compound	space group	case	functional	remark	net magnetization [μ_B/atom]	experiment
Cl6Rb2Re	Fm-3m	(111) face, thickness t = 23.0 Å	HSEsol	not the ground state	0.33	-
Co3FeMn2Pt4	Amm2	-	r2SCAN	-	1.77	-
GaMnPd2	I4/mmm	(100) face, thickness t = 4.0 Å	HSE06	-	1.19	-
AlCo4W	P-3m1	-	BLYP+SOC	-	0.66	-
AlCoU	P-62m	-	PBEsol	doubtful	0.32	-
Cs2NiRh2S4	-	(110)-oriented film, slab thickness of about 8 Å, surface indexed in the ordered cell	r2SCAN	-	0.08	-
TbAl2	I41/amd	-	PBEsol	-	2.06	TbAl2 (phase not stated): saturation moment per atom = 2.87 μB (4.2 K)
La2O3-type N3U2	-	-	HISS	-	0.60	-
Al5CoNi2Ru2	P4/mmm	-	HSE06	-	0.07	-
SSe7Sn3V	Cm	2D sheet, 1-layer slab	r2SCAN+D3(BJ)	-	0.07	-
FeNiRh4	Pm	-	r2SCAN	-	0.96	-
ordered CoTeCl0.5Br0.5	Pmm2	-	HSE06	-	0.04	-
CoNi3	Imm2	(100) surface, 4.9 Å film	HSE06	doubtful: the run may have ended in a false, metastable or unconverged electronic or spin state	1.13	-
LaYCo2	Amm2	(010) surface, 4.0 Å film	r2SCAN	-	0.51	-
MnNb2Si2	P4/mbm	-	BEEF-vdW	not the ground state	0.54	-
HoVO4	I41/amd	(110) surface, 7.5 Å film	r2SCAN	-	0.67	-
S8V5	C2/m	-	HSE06	-	0.69	-
Ge2Ru2Sm	I4/mmm	-	HSE06	-	1.05	-
CuMnO2	I4122	-	WC	-	0.86	-
O8TaTi2V	Imm2	-	r2SCAN	-	0.17	-
V3Cr3Pd2	R32	-	r2SCAN	doubtful	0.41	-
AuSc	-	(110)-oriented film, around 14 angstroms thick, outermost scandium swapped out for titanium	optB88-vdW	-	0.32	-
Np2Ni2In	P4/mbm	-	LDA+SOC	not the ground state	1.13	-
ordered Na0.5Li1.5MnBr2Cl2	Pm	-	r2SCANh	-	0.71	-